DFT results

[r²SCAN with HSE06 band edges] alpha-NaFeO2-type SrHfN2, Eu at the Sr position (Eu_Sr): number of unpaired electrons in the +1 charge state = 6, number of unpaired electrons in the 0 charge state = 7
[r²SCAN+rVV10 with HSE06 band edges] C2H4K2N2O5 (P21/c, no. 14), vacancy on the H sublattice (V_H), 4e site (0.41, 0.15, 1.01): number of unpaired electrons in the +1 charge state = 0.00, number of unpaired electrons in the 0 charge state = 1, number of unpaired electrons in the -1 charge state = 0.00